ordered Zn0.25Hg0.75S (Amm2, no. 38) was studied in HSE, where its energy relative to the composition-weighted average of ZnS and HgS in their P42/mnm forms equals 18.97 meV atom⁻¹.
ordered Zn0.75Hg0.25S (Amm2, no. 38) was studied in HSE, where its energy relative to the composition-weighted average of ZnS and HgS in their P42/mnm forms equals 20.33 meV atom⁻¹.